First-principles data

When GeSSe in P3m1, trigonal is calculated with PBE+D3(BJ), the formation energy per atom is -0.2 eV/atom.
We ran PBE on half-Heusler ZrCoSb and found that its average volume per atom is 19 Å3/atom.
When Zr<sub>2</sub>Si<sub>3</sub>C<sub>3</sub>Sn<sub>2</sub> in R3m, rhombohedral (keeping the Ti<sub>2</sub>Si<sub>3</sub>C<sub>3</sub>Sn<sub>2</sub> lattice) is calculated with PBEsol, the calculated VBM–CBM gap is 0.0 eV.
When Ba2ZnOsO6 in Fm-3m is calculated with MACE-MPA-0 (machine-learned potential), the formation energy per atom is -2.0 eV/atom.